Computed values

Formula & Symmetry & Case & Theory & Remark & Q at fixed vacancy concentration [eV] \\
\hline
RuTi & Pm-3m & Y migration by the vacancy mechanism, starting from Y on Ru's site and a vacancy of Ru, whose lowest pair has Y moved to Ti's site & PBEsol on r2SCAN geometries & the same calculation in r2SCAN missed its lab check; a structure wasn't relaxed in its final electronic state; may not be converged with the cell's size; an upper bound & 3.43 \\
orthorhombic RhSi & Pnma, No. 62 & vacancy-mediated copper diffusion, on Si's site, paired with a vacancy of Si, axes b < a < c & PBEsol on r2SCAN geometries & the same calculation in r2SCAN missed its lab check & 0.39 \\
hexagonal Ti$_{2}$AlC & P6$_{3}$/mmc, No. 194 & vacancy-mediated potassium diffusion, on Al's site, paired with a vacancy of Al & optB86b-vdW on r2SCAN geometries & the same calculation in r2SCAN missed its lab check; a structure wasn't relaxed in its final electronic state & 0.49 \\
tetragonal Ru$_{2}$Al$_{3}$ & I4/mmm, No. 139 & vacancy-mediated vanadium diffusion, on Ru's site, paired with a vacancy of Ru & PBEsol on r2SCAN geometries & the same calculation in r2SCAN missed its lab check; an upper bound & 3.15 \\
trigonal Ni$_{2}$Al$_{3}$ & P$\bar{3}$m1, No. 164 & vacancy-mediated beryllium diffusion, on Al's site, paired with a vacancy of Al & DFT (r2SCAN) & this method missed its lab check; an upper bound & 1.10 \\
orthorhombic ZrSi$_{2}$ & Cmcm, No. 63 & vacancy-mediated chromium diffusion, on Zr's site, paired with a vacancy of Zr, axes c < a < b & PBEsol on r2SCAN geometries & the same calculation in r2SCAN missed its lab check; may not be converged with the cell's size; an upper bound & 4.06 \\
orthorhombic TiSi & Pnma, No. 62 & vacancy-mediated niobium diffusion, on Ti's site, paired with a vacancy of Ti, axes b < c < a & PBEsol on r2SCAN geometries & the same calculation in r2SCAN missed its lab check & 3.78 \\
PtAl2 & Fm-3m & Ca migration by the vacancy mechanism, on Al's site, paired with a vacancy of Al & DFT (r2SCAN) & this method missed its lab check & 0.37 \\
orthorhombic TiSi$_{2}$ & Fddd, No. 70 & vacancy-mediated osmium diffusion, on Ti's site, paired with a vacancy of Ti, axes a < b < c & PBEsol on r2SCAN geometries & the same calculation in r2SCAN missed its lab check & 4.25 \\
cubic RuSi & Pm$\bar{3}$m, No. 221 & vacancy-mediated hafnium diffusion, on Ru's site, paired with a vacancy of Ru & optB86b-vdW on r2SCAN geometries & the same calculation in r2SCAN missed its lab check; may not be converged with the cell's size; an upper bound & 3.02 \\
cubic RhAl & Pm$\bar{3}$m, No. 221 & vacancy-mediated cadmium diffusion, on Al's site, paired with a vacancy of Al & RPBE on r2SCAN geometries & the same calculation in r2SCAN missed its lab check & 1.96 \\
Mo3Si & Pm-3n & Ta migration by the vacancy mechanism, on Mo's site, paired with a vacancy of Mo & RPBE on r2SCAN geometries & the same calculation in r2SCAN missed its lab check; an upper bound & 3.01 \\
TiB2 & P6/mmm & Pt migration by the vacancy mechanism, on Ti's site, paired with a vacancy of Ti & PBEsol on r2SCAN geometries & the same calculation in r2SCAN missed its lab check; may not be converged with the cell's size & 4.76 \\
hexagonal Ti$_{2}$AlN & P6$_{3}$/mmc, No. 194 & vacancy-mediated lithium diffusion, on Al's site, paired with a vacancy of Al & RPBE on r2SCAN geometries & the same calculation in r2SCAN missed its lab check & 0.81 \\
cubic NbC & Fm$\bar{3}$m, No. 225 & vacancy-mediated rhodium diffusion, on Nb's site, paired with a vacancy of Nb & optB86b-vdW on r2SCAN geometries & the same calculation in r2SCAN missed its lab check & 4.23 \\
hexagonal NbB$_{2}$ & P6/mmm, No. 191 & vacancy-mediated magnesium diffusion, on Nb's site, paired with a vacancy of Nb & RPBE on r2SCAN geometries & the same calculation in r2SCAN missed its lab check & 6.05 \\